Computed values

- MgMn3SSe3 (space group P3m1): GGA-PBEsol shear modulus (Hill average) 12.55 GPa, Young's modulus (Hill average) 34.91 GPa, elastic constant C11 71.61 GPa, elastic constant C12 46.58 GPa, elastic constant C13 42.38 GPa, elastic constant C33 72.72 GPa
- BaCuTeO6 (space group P312): MACE-MPA-0 (machine-learned potential) shear modulus (Hill average) 31.35 GPa, Young's modulus (Hill average) 83.13 GPa, elastic constant C11 150.6 GPa, elastic constant C12 69.91 GPa, elastic constant C13 44.94 GPa, elastic constant C33 111.5 GPa